Crystal  Symmetry  System  Functional  Remark  Result  experiment
BaY2ZnO5  #62  NSP calculation  r2SCAN+U  -  K0 138 GPa  -
Sc2TiN2  Immm  -  PBEsol  -  resistivity of a square wire of width 8 nm at 300 K 25.3 uOhm cm  -
Zr2InC MAX phase  #194  -  r²SCAN  -  root-mean-square Fermi speed ⟨v_F²⟩^(1/2) 6.33 10⁵ m/s; ħω_p,a 4.51 eV; intraband plasma frequency for b-axis polarisation 4.51 eV; c-axis plasma frequency 1.81 eV  -
VO(AsO4)  Cc  (101) surface  r²SCAN  -  surface energy 0.68 J m-2  -
Zn2GeSiN4  #31  -  r²SCAN  -  K0 201 GPa  -
K3SbO4(021) surface  #13  -  r²SCAN  -  surface energy 0.41 J m-2  -
Ba7Tl3O2  Cmmm  -  r2SCAN+rVV10  -  net magnetic moment μ 0.05 μB/atom  -
EuGd2Se4  I-42d  -  HSE06  -  theoretical minimum direct band gap 1.83 eV; theoretical band-gap energy (incl. SOC) 1.59 eV  -
Li2S  #225  -  HSE06+D3  -  theoretical minimum direct band gap 5.84 eV; D_calc 1.81 g/cm3; energy relative to the most stable decomposition products -816 meV atom⁻¹  density 1.64 g/cm³ (cubic, 298 K)
Sc3SiC  Pm-3m  -  r2SCAN, from the Fermi surface  -  average plasma frequency ωp 3.15 eV  -
Ag6InF12  #148  -  r²SCAN  -  maximum on-site magnetic moment 0.32 μ_B; μ0M 0.12 T; energy of the lowest non-ferromagnetic order relative to the ferromagnetic state 3 meV per magnetic atom  -
CsKTe(102) surface  #129  -  r2SCAN+rVV10  -  surface energy 0.29 J m-2  -
Hg3CdSe4  #31  -  HSE06  -  theoretical band gap Eg 0.29 eV  -
Ra2DyNbO6  #225  -  HSE06  4f levels left out  theoretical band gap Eg 4.47 eV  -
Li2LaNb2O7  #139  -  r2SCAN, from the Fermi surface  -  average plasma frequency ωp 2.66 eV  -
Ra3ZnO4  #167  -  r²SCAN  -  D_calc 8.24 g/cm3; energy relative to the most stable decomposition products 15 meV atom⁻¹; cohesive energy 4.50 eV/atom  -